DFT results

formula, space group, method, result
Cm3NbO7, Cmcm, r2SCAN, nearest-neighbour bond length d(Nb–O) 1.98 Å; d_NN(Cm–O) 2.28 Å
MgCu5Ge2, P4/mmm, r2SCAN, wavelength of the reflectance dip 720 nm; reflectivity at the bottom of the spectral dip 53 %
Ra2MgBr6, P21/c, r²SCAN+rVV10, atomic volume 33 A^3/atom
CoFeCl4, P-42c, HSE06, largest absolute integrated magnetization in any Fe atomic sphere 3.49 μB; largest absolute integrated magnetization in any Co atomic sphere 2.59 μB
Y2Pd5Pt, Pbam, r2SCAN, real relative permittivity (n² − k²) at 633 nm 18; imaginary part of the dielectric function at 633 nm 14
Y2Ir3Pd2B4, Fmmm, r2SCAN, occupation n_2p per B atom 2.5; mean energy of the filled boron 2p states measured from the Fermi level -4.77 eV
Sr13Ca2, P-1, r2SCAN, elastic tensor component C11 22.1 GPa; elastic tensor component C12 4.5 GPa; elastic tensor component C13 9.8 GPa; elastic tensor component C22 27.4 GPa; elastic tensor component C23 5.5 GPa; elastic tensor component C33 21.6 GPa
SrIrPdSi2, I-4m2, r2SCAN, bare plasma frequency ω_pl 4.54 eV; root-mean-square Fermi velocity 5.00 ×10⁵ m/s; interconnect figure of merit ρλ 12.9 ×10⁻¹⁶ Ω m²; lowest plasma frequency ω_p 4.08 eV; ħω_p (max) 4.75 eV; ρ × λ (best axis) 11.2 ×10⁻¹⁶ Ω m²